gas-phase reaction MoO2F2 + NH3 → MoO2F(NH2) + HF / transition-state theory on CCSD(T)//PBE0-D3(BJ) (remark: not checked against measurements; the barrier from the reactants' complex may be much higher) / log10(k′/s⁻¹), with k′ the pseudo-first-order rate constant at 100 Pa co-reactant and 200 °C -1.4 / log10(k′/s⁻¹), with k′ the pseudo-first-order rate constant at 100 Pa co-reactant and 300 °C -0.7 / log10(k′/s⁻¹), with k′ the pseudo-first-order rate constant at 100 Pa co-reactant and 400 °C -0.2
gas-phase reaction Sc(NEtMe)3 + NH3 → Sc(NH2)(NEtMe)2 + HNEtMe / transition-state theory on PBE0-D3(BJ) (remark: not checked against measurements; the saddle lies below the separated products; the reactants first form a complex; the barrier from the reactants' complex may be much higher; at the collision or kT/h limit) / log10(k′/s⁻¹), with k′ the pseudo-first-order rate constant at 100 Pa co-reactant and 400 °C 6.9
gas-phase reaction CoCp2 + H2 → CoCpH + CpH / transition-state theory on ωB97M-V//PBE0-D3(BJ) (remark: not checked against measurements; a ground state's spin is unsure; the products need a change of spin; oxidative addition wasn't searched) / log10(k′/s⁻¹), with k′ the pseudo-first-order rate constant at 100 Pa co-reactant and 200 °C -12.5 / log10(k′/s⁻¹), with k′ the pseudo-first-order rate constant at 100 Pa co-reactant and 300 °C -9.6 / log10(k′/s⁻¹), with k′ the pseudo-first-order rate constant at 100 Pa co-reactant and 400 °C -7.5
gas-phase reaction VBr4 + H2O → VBr3(OH) + HBr / transition-state theory on ωB97M(2)//PBE0-D3(BJ) (remark: not checked against measurements; the barrier from the reactants' complex may be much higher) / log10(k′/s⁻¹), with k′ the pseudo-first-order rate constant at 100 Pa co-reactant and 200 °C -3.6 / log10(k′/s⁻¹), with k′ the pseudo-first-order rate constant at 100 Pa co-reactant and 300 °C -2.4 / log10(k′/s⁻¹), with k′ the pseudo-first-order rate constant at 100 Pa co-reactant and 400 °C -1.6
gas-phase reaction AlH3 + H2S → AlH2(SH) + H2 / transition-state theory on ωB97M(2)//PBE0-D3(BJ) (remark: not checked against measurements; the barrier from the reactants' complex may be much higher) / log10(k′/s⁻¹), with k′ the pseudo-first-order rate constant at 100 Pa co-reactant and 200 °C 2.4 / log10(k′/s⁻¹), with k′ the pseudo-first-order rate constant at 100 Pa co-reactant and 300 °C 2.6 / log10(k′/s⁻¹), with k′ the pseudo-first-order rate constant at 100 Pa co-reactant and 400 °C 2.8
the gas-phase reaction MoCpMe(CO)3 + H2 → MoHMe(CO)3 + CpH / transition-state theory on CCSD(T)//PBE0-D3(BJ) (remark: not checked against measurements; the saddle lies below the separated products; oxidative addition wasn't searched) / log10(k′/s⁻¹), with k′ the pseudo-first-order rate constant at 100 Pa co-reactant and 200 °C -23.4 / log10(k′/s⁻¹), with k′ the pseudo-first-order rate constant at 100 Pa co-reactant and 300 °C -18.5 / log10(k′/s⁻¹), with k′ the pseudo-first-order rate constant at 100 Pa co-reactant and 400 °C -15.1
the gas-phase reaction MoCpMe(CO)3 + NH3 → MoCp(NH2)(CO)3 + CH4 / transition-state theory on ωB97M(2)//PBE0-D3(BJ) (remark: not checked against measurements; the barrier from the reactants' complex may be much higher) / log10(k′/s⁻¹), with k′ the pseudo-first-order rate constant at 100 Pa co-reactant and 200 °C -23.5 / log10(k′/s⁻¹), with k′ the pseudo-first-order rate constant at 100 Pa co-reactant and 300 °C -18.8 / log10(k′/s⁻¹), with k′ the pseudo-first-order rate constant at 100 Pa co-reactant and 400 °C -15.5
the gas-phase reaction MoCl5 + H2O → MoCl4(OH) + HCl / transition-state theory on ωB97M(2)//PBE0-D3(BJ) (remark: not checked against measurements; the barrier from the reactants' complex may be much higher) / log10(k′/s⁻¹), with k′ the pseudo-first-order rate constant at 100 Pa co-reactant and 200 °C 0.6 / log10(k′/s⁻¹), with k′ the pseudo-first-order rate constant at 100 Pa co-reactant and 300 °C 1.0 / log10(k′/s⁻¹), with k′ the pseudo-first-order rate constant at 100 Pa co-reactant and 400 °C 1.3